| Formula | Symmetry | Case | Theory | Remark | Result |
|---|---|---|---|---|---|
| interstitial Ru in amorphous TeO2 | - | net charge +4, mean of per-cell minimum-energy sites | r2SCAN | this method missed its lab check; a learned potential made the glass | nearest-neighbour distance from Ru 1.95 Å |
| interstitial Ru in amorphous Ge2As3Se5 | - | net charge +4, mean of per-cell minimum-energy sites | r2SCAN | this method missed its lab check; a learned potential made the glass; charge or spin leaves the guest in some cells; the guest binds to a flaw of the glass in some cells | nearest-neighbour distance from Ru 2.41 Å |
| cubic Nb | Im-3m | Ru solute substituting for Nb at the edge dislocation with Burgers vector 1/2⟨111⟩, b = 1/2⟨111⟩, line direction ⟨112⟩, slip plane (110), defect spacing of 8.0 Å along the line | PBEsol | - | dNN(Ru) at the dislocation core 2.48 Å; Löwdin Q(Ru), core site 0.14 e; separation between the most favourable binding site and the centre of the dislocation core 1.1 Å; percentage excess in Voronoi volume at its preferred site in the pristine core -3.5 % |